First-principles data

Within r2SCAN, Br at the Σ3 (111)[1-10] symmetric tilt grain boundary in bcc Mo (one solute atom per 0.69 nm²) (remark: not checked against measurements) is found to have an energy change on moving the solute from a substitutional site in bulk Mo to its most stable site on either fracture surface of -6.50 eV.

Within HSE06 ΔSCF, a Zr atom (bonded to 2 H at 1.89 to 1.91 Å and 6 O at 2.06 to 2.42 Å; bonded to the added H; 1.5 Å into the orthorhombic Hf0.5Zr0.5O2 from the interface) at an O vacancy with added 2 H (charge 0; 0.9 Å into the orthorhombic Hf0.5Zr0.5O2 from the interface) in a stack of orthorhombic Hf0.5Zr0.5O2(100)/amorphous SiO2 stack (remark: atoms' shifts narrowly missed their lab check; one small model of the interface; the alloy is an ordered stand-in) is found to have a Zr 3d core-level binding energy shift, referenced to the mean line inside orthorhombic Hf0.5Zr0.5O2 without the defect of -0.56 eV.

Within r²SCAN+rVV10, a C atom (bonded to 2 H, N and C; one of 4 alike) of intact adsorbed Zr(NEtMe)4 on clean c-TaN(100) with a distorted structure (surface concentration Γ = 0.65 nm⁻²) (remark: the thin slab distorts; the surface is metastable, as it has a lower form) is found to have a r(C-H) of 1.10 angstrom, a r(C-N) of 1.48 angstrom, a C-C bond distance of 1.52 angstrom and a height above the topmost non-hydrogen atom of the adsorbate-free surface of 2.4 angstrom.

A pair made of In incorporated on the Zn sublattice and Cu incorporated on the Zn sublattice in wurtzite ZnO in P63mc (most stable geometry for each charge state) was studied in HSE06 (remark: not checked against measurements), where its change in defect formation energy at -1.5% volumetric strain under hydrostatic deformation, charge state 0 equals 113 meV, its change in defect formation energy at +1.5% volumetric strain under hydrostatic deformation, charge state 0 equals -116 meV, its ΔE_form (-2% biaxial strain, (001) plane, q = 0) equals 217 meV, its ΔE_form (+2% biaxial strain, (001) plane, q = 0) equals -278 meV, its change in defect formation energy at -1% strain under uniaxial stress along [100] for charge state 0, most favorable orientation equals 27 meV and its change in defect formation energy at +1% strain under uniaxial stress along [100] for charge state 0, most favorable orientation equals -45 meV.

a (100) superlattice of anatase TiO2 and ZrO2 (2 and 2 cation planes in turn, stress-free, space group P2/c, the ideal anatase cell's axes, single domain at 0 K and fixed strain) was studied in PBEsol (remark: the same calculation in r2SCAN+rVV10 missed its lab check), where its average static dielectric constant equals 32.2, its out-of-plane static dielectric constant equals 27.8, its total (electronic + ionic) dielectric constant along a equals 27.8, its static ε_r along b equals 40.3 and its c-axis static κ equals 28.6.

Within r²SCAN on r²SCAN+rVV10 geometries, an N atom (in C6H14N; bonded to 2 C, and to Ti of the surface) of the adsorbed product of the step SiH3* → SiH2* + H* (earlier: SiH3(NiPr2) dissociates at its bond to NiPr2) on bare TiN(100) (coverage 0.86 per nm²) (remark: the product may have lower forms) is found to have a ground-state partial charge on N from Bader analysis of -1.20 e, a final-state partial charge on N from Bader analysis, including the charge of the core hole of -1.17 e and an adsorbate Bader electron gain in the core-hole state (overstates charge transfer) of 0.56.

The reaction NH3(g) → NH2* + H* (dissociative adsorption) at the two atoms of the upper terrace's last dimer (bare Si and bare Si) on clean Si(001)-(2×1) terraces separated by rebonded SB steps (cell cross-section 4.73 nm² parallel to the surface) was studied in rev-vdW-DF2//r²SCAN+rVV10 (remark: r2SCAN+rVV10 missed its lab check on barriers; the steps were kept buckled, though a level form with spins is lower in some methods), where its ΔE‡ (from the adsorbed state) equals 1.03 eV, its transition-state energy relative to the separated reactants equals -0.40 eV and its reverse barrier equals 1.58 eV.

a shorted capacitor of wurtzite Al0.75Y0.25N (0001) between Zr(0001) electrodes (8 cation planes thick, ordered alloy with zigzag chains of the rarer cation, hcp Zr strained to fit the film, single domain, planes counted from the interface that the polarization points away from) was studied in r²SCAN+rVV10 (remark: not checked against measurements; an interface reacted), where its polar cation–anion offset (out of plane, cation plane no. 1) equals 2.15 angstrom, its polar cation–anion offset (out of plane, cation plane no. 2) equals 0.60 angstrom, its polar cation–anion offset (out of plane, cation plane no. 3) equals 0.59 angstrom, its polar cation–anion offset (out of plane, cation plane no. 4) equals 0.59 angstrom, its polar cation–anion offset (out of plane, cation plane no. 5) equals 0.59 angstrom and its polar cation–anion offset (out of plane, cation plane no. 6) equals 0.61 angstrom.

Within r²SCAN+rVV10 on rescaled rev-vdW-DF2 geometries, inward diffusion of N at the Al-terminated γ-TiAl(110) surface (indices of the four-atom cell, 1.5 N atoms/nm², from its most stable site on the surface to that up to 2.15 Å deep) (remark: not checked against measurements; the slab may have a lower magnetic state) is found to have an overall barrier height excluding zero-point energy of 1.79 eV.

the Mo(NH2)3Cl2···NH3 precursor complex on the gas-phase protolysis pathway to Mo(NH2)4Cl + HCl (2S+1 = 2) was studied in ωB97M-V//ωB97X-D3(BJ) (remark: not checked against measurements), where its ΔH(298 K) relative to separated reactants equals -44.6 kJ mol⁻¹.

Within RPBE, a single Ni adatom on Ni(111) at −3% biaxial strain (remark: the same calculation in r2SCAN+rVV10 missed its lab check on metal adatoms) is found to have an adatom adsorption energy, E_ads = E(slab+atom) − E(slab) − E(atom) of -3.118 eV.

Within r²SCAN with half a core hole, an O atom (neighbours Zn at 2.09 Å (which has 4 O), In at 2.11 Å (5 O), Zn at 2.15 Å (5 O), In at 2.17 Å (6 O)) in amorphous oxide of In and Zn in the atomic ratio 5:1 (non-defective cell, melt-quench realization 3, spectrum broadened by 1 eV, photon energies calibrated using the experimental ZnO peak) (remark: such values missed their lab check; a learned potential made the glass) is found to have an oxygen K-edge photoabsorption onset (defined by σ reaching 0.25 Mb) of 531.37 eV, a centroid energy of the O K-edge absorption spectrum between 528 and 548 eV of 538.22 eV, a position of the 1st of 3 absorption peaks at the O K edge of 533.9 eV, an O K-edge XAS peak position (peak 2 of 3) of 536.7 eV and an O K-edge XANES peak position (peak 3 of 3) of 539.7 eV.

An O atom (neighbours Ga at 1.83 Å (which has 4 O), Ga at 1.92 Å (5 O), In at 2.12 Å (6 O); 3.65 Å from the defect) at an O vacancy (charge 0; the missing O was bonded to 1 In and 2 Ga; nearest metals In at 1.2 Å, Ga at 1.6 Å, Ga at 3.2 Å, Ga at 3.3 Å and Ga at 3.4 Å) in amorphous indium gallium zinc oxide with an atomic ratio of In:Ga:Zn = 1:4:1 was studied in r²SCAN ΔSCF (remark: not checked against measurements; a learned potential made the glass; includes a lasting rearrangement of the glass), where its O 1s core-level binding energy shift relative to the O average in the defect-free film equals 0.14 eV.

A C atom (in C4F5; bonded to C and F, and to O of the surface) of reacted hexafluorobutadiene (split into F (on Hf) and C4F5 (on O)) on hydroxyl-covered m-HfO2(-111) with terminal OH at 2.3/nm², bridging OH at 2.3/nm² and H2O at 2.3/nm² (surface concentration Γ = 0.76 nm⁻²) was studied in r²SCAN+rVV10 (remark: other products may be lower), where its C-C bond distance equals 1.35 angstrom, its r(C-F) equals 1.37 angstrom, its distance from adsorbate C to the bonded surface O atom equals 1.27 angstrom and its height above the topmost non-hydrogen atom of the adsorbate-free surface equals 1.1 angstrom.

Within HSE06 on r²SCAN geometries, a Ga atom (bonded to 4 O; 3.61 Å from the defect) at an O vacancy (charge 0; the missing O was bonded to 2 In and 1 Ga; nearest metals In at 1.6 Å, Ga at 1.8 Å, In at 2.7 Å, Ga at 3.0 Å and Ga at 3.3 Å) in amorphous oxide of In and Ga in the atomic ratio 1:2 (remark: such values missed their lab check; a learned potential made the glass) is found to have a ⁷¹Ga C_Q of 20.3 MHz.

Randomly placed Zr atoms on Si sites in nickel silicide NiSi in Pnma (defect-to-lattice-site ratio 3.1:100, corresponding to 6% of the silicon positions) was studied in PBEsol (remark: many defects may have changed form on relaxing), where its ρ_calc equals 6.24 g/cm³ and its relative volume difference from the pristine crystal with the same number of sites (uncertain by 0.5 percentage points or more) equals 2.1 %.